Simulation summary

hexagonal gallium nitride, Be_Ga-V_N pair, q = 0, C3v by RPBE at r2SCAN's lattice => ⟨d(Be–N)⟩ over 3 N neighbors of the defect Be 1.696 Å